According to DFT-r2SCAN, NiZn₂ intermetallic in Cmcm has a mean Bader basin volume (Ni) of 12.7 Å³ and a mean Bader basin volume (Zn) of 12.0 Å³.
According to DFT-r2SCAN, Y₂TiIr₄Ga₃ intermetallic in P-4m2 has a mean Bader basin volume (Y) of 15.3 Å³, a mean Bader basin volume (Ti) of 10.7 Å³, a mean Bader basin volume (Ir) of 24.7 Å³ and a mean Bader basin volume (Ga) of 13.7 Å³.
According to r2SCAN+rVV10, HgCdSeS in R3m has a mean Bader basin volume (Hg) of 26.1 Å³, a mean Bader basin volume (Cd) of 21.4 Å³, a mean Bader basin volume (Se) of 30.8 Å³ and a mean Bader basin volume (S) of 29.5 Å³.
According to DFT-r2SCAN, calcium gallium iridium oxide (CaGaIrO₆) in P-31c has a mean Bader basin volume (Ca) of 12.3 Å³, a mean Bader basin volume (Ga) of 7.0 Å³, a mean Bader basin volume (Ir) of 10.2 Å³ and a mean Bader basin volume (O) of 13.9 Å³.
At the DFT-r2SCAN level, Y2Ni4GaSn3 in P-4m2 shows a mean Bader basin volume (Y) of 16.3 Å³, a mean Bader basin volume (Ni) of 16.5 Å³, a mean Bader basin volume (Ga) of 17.1 Å³ and a mean Bader basin volume (Sn) of 22.4 Å³.
According to DFT-r2SCAN, SrAu₄ZnIn intermetallic in I-4m2 has a mean Bader basin volume (Sr) of 17.2 Å³, a mean Bader basin volume (Au) of 23.3 Å³, a mean Bader basin volume (Zn) of 14.1 Å³ and a mean Bader basin volume (In) of 17.3 Å³.
According to DFT-r2SCAN, BaSrInGa intermetallic in Amm2 has a mean Bader basin volume (Ba) of 33.1 Å³, a mean Bader basin volume (Sr) of 24.7 Å³ and a mean Bader basin volume (Ga) of 41.9 Å³.
At the r2SCAN+U level, Ba2SrPuO6 in P21/c shows a mean Bader basin volume (Ba) of 24.5 Å³, a mean Bader basin volume (Sr) of 16.1 Å³, a mean Bader basin volume (Pu) of 13.6 Å³ and a mean Bader basin volume (O) of 15.5 Å³.
According to DFT-r2SCAN, Ca₈PdIn₂ intermetallic in C2/m has a mean Bader basin volume (Ca) of 19.0 Å³, a mean Bader basin volume (Pd) of 65.1 Å³ and a mean Bader basin volume (In) of 67.1 Å³.
At the r2SCAN+rVV10 level, strontium protactinium scandium antimonide (Sr₂PaScSb₄) in P2/m shows a mean Bader basin volume (Sr) of 20.6 Å³, a mean Bader basin volume (Pa) of 23.6 Å³, a mean Bader basin volume (Sc) of 13.0 Å³ and a mean Bader basin volume (Sb) of 44.5 Å³.
According to DFT-r2SCAN, Sc₂Zn₁₆Sn intermetallic in R3m has a mean Bader basin volume (Sc) of 12.9 Å³, a mean Bader basin volume (Zn) of 15.3 Å³ and a mean Bader basin volume (Sn) of 23.5 Å³.
According to r2SCAN+rVV10, thallium barium tantalum selenide (TlBaTaSe₄) in P2₁/m has a mean Bader basin volume (Tl) of 32.3 Å³, a mean Bader basin volume (Ba) of 27.9 Å³, a mean Bader basin volume (Ta) of 15.8 Å³ and a mean Bader basin volume (Se) of 37.6 Å³.
According to DFT-r2SCAN, Zn₅Al₄ intermetallic in I4/mmm has a mean Bader basin volume (Zn) of 16.1 Å³ and a mean Bader basin volume (Al) of 14.2 Å³.
According to DFT-r2SCAN, PbZrO₃ (lead zirconate) in P4mm has a mean Bader basin volume (Pb) of 21.6 Å³, a mean Bader basin volume (Zr) of 10.1 Å³ and a mean Bader basin volume (O) of 13.8 Å³.
According to r2SCAN+rVV10, Fr2GeP2 in Ibam has a mean Bader basin volume (Fr) of 43.7 Å³, a mean Bader basin volume (Ge) of 16.0 Å³ and a mean Bader basin volume (P) of 35.8 Å³.
At the DFT-r2SCAN level, Zr₂CoAl₃ intermetallic in R-3m shows a mean Bader basin volume (Zr) of 16.2 Å³, a mean Bader basin volume (Co) of 20.6 Å³ and a mean Bader basin volume (Al) of 15.7 Å³.
At the DFT-r2SCAN level, Rh₅Pt₄ intermetallic in I4/mmm shows a mean Bader basin volume (Rh) of 13.5 Å³ and a mean Bader basin volume (Pt) of 15.6 Å³.
According to r2SCAN+rVV10, LiCdTeI in R3m has a mean Bader basin volume (Li) of 4.2 Å³, a mean Bader basin volume (Cd) of 24.6 Å³, a mean Bader basin volume (Te) of 48.9 Å³ and a mean Bader basin volume (I) of 57.3 Å³.
According to DFT-r2SCAN, Ag₆SbO₆ in P-31c has a mean Bader basin volume (Ag) of 17.4 Å³, a mean Bader basin volume (Sb) of 9.2 Å³ and a mean Bader basin volume (O) of 11.8 Å³.
According to DFT-r2SCAN, Ca₆PdZn₅ intermetallic in Cmmm has a mean Bader basin volume (Ca) of 15.1 Å³, a mean Bader basin volume (Pd) of 35.2 Å³ and a mean Bader basin volume (Zn) of 32.0 Å³.
At the DFT-r2SCAN level, stibiopalladinite (Pd₅Sb₂) shows a mean Bader basin volume (Pd) of 16.7 Å³ and a mean Bader basin volume (Sb) of 17.7 Å³.
According to DFT-r2SCAN, Ba₂CaC₆O₆N₆ in R-3 has a mean Bader basin volume (Ba) of 24.7 Å³, a mean Bader basin volume (Ca) of 12.0 Å³, a mean Bader basin volume (C) of 4.2 Å³, a mean Bader basin volume (O) of 14.7 Å³ and a mean Bader basin volume (N) of 14.1 Å³.
At the r2SCAN+U level, NiSbAsO₆ in P-31c shows a mean Bader basin volume (Ni) of 9.5 Å³, a mean Bader basin volume (Sb) of 8.9 Å³, a mean Bader basin volume (As) of 5.8 Å³ and a mean Bader basin volume (O) of 11.8 Å³.
At the DFT-r2SCAN level, yttrium ruthenium zinc boride (YRu₂Zn₂B) in P4/mmm shows a mean Bader basin volume (Y) of 15.6 Å³, a mean Bader basin volume (Ru) of 17.9 Å³, a mean Bader basin volume (Zn) of 15.8 Å³ and a mean Bader basin volume (B) of 9.3 Å³.